First-principles data

1. tetragonal RuCrZrTa (P4mm): AM05+SOC calculated band gap 0.0 eV
2. monoclinic HfK2Cl2I4 (C2/m), +2.4% strain along [001], no Poisson relaxation: r²SCAN (remark: without LO-TO splitting) top optical phonon 294 cm-1
3. Ta4ZnC2P (P-6m2): GGA-PBEsol phonon-limited resistivity at 300 K 30 μΩ cm
4. GaAlB3N5 (R3m), +1.5% biaxial strain in the (0001) plane: HSEsol calculated smallest direct gap 5.102 eV, energy relative to the unstrained cell 7.113 meV/atom, mean in-plane stress, positive in tension 9.605 GPa
5. monoclinic Sc6Sb2PS3 (C2/m): r2SCAN+SOC calculated band gap 0.0 eV
6. scheelite SrWO4 (I41/a): PBE0 calculated smallest direct gap 6.667 eV
7. Hf2N2S (P63/mmc): r²SCAN lowest optical phonon at the zone centre (negative if imaginary) 51.00 cm⁻¹, mean lattice thermal conductivity at 300 K 19.09 W/(m K), lattice thermal conductivity across the c axis at 300 K 22.97 W/(m K), lattice thermal conductivity along the c axis at 300 K 11.33 W/(m K), mean lattice thermal conductivity at 300 K with a single isotope of each element 19.35 W/(m K)
8. rhombohedral PtIr3Nd2 (R-3m): r²SCAN energy of formation -0.8 eV/atom
9. cubic RuTi3 (Pm-3n): GGA-PBEsol volume 15 Å³/atom
10. tetragonal AlZn2Nb (P4/mmm): r²SCAN volume 15 Å³/atom
11. rhombohedral Al4GaAs3Sb2 (R3m): PET-OMAD-S (machine-learned potential) lowest optical phonon at the zone centre (negative if imaginary) 38.74 cm⁻¹, mean lattice thermal conductivity at 300 K 23.76 W/(m K), lattice thermal conductivity across the c axis at 300 K 28.23 W/(m K), mean lattice thermal conductivity at 300 K with a single isotope of each element 24.05 W/(m K)
12. Zr3S2Se4 (R3), +2% uniaxial strain along [0001]: HSE06+D3 calculated smallest direct gap 1.891 eV, energy relative to the unstrained cell 0.471 meV/atom, uniaxial stress, positive in tension 0.378 GPa
13. rhombohedral SnPd2La (R-3m): SCAN+rVV10 energy of formation -0.9 eV/atom
14. MgCdO2 (R-3m): GGA-PBEsol long-wavelength refractive index (mean over directions) 2.180, birefringence (extraordinary less ordinary index) 0.041
15. tetragonal AuTi3 (P4/mmm), biaxially strained by -1% in the (001) plane: r²SCAN lattice constant a 2.932 Å, lattice constant c 7.880 Å, density 8.351 g/cm³, mean distance to the nearest neighbour 2.859 Å, shortest distance from Au to its first shell of neighbours 2.858 Å, longest distance from Au to its first shell of neighbours 2.932 Å
16. rhombohedral Ti3Se (R-3c): r²SCAN (remark: without LO-TO splitting) top optical phonon 356 cm-1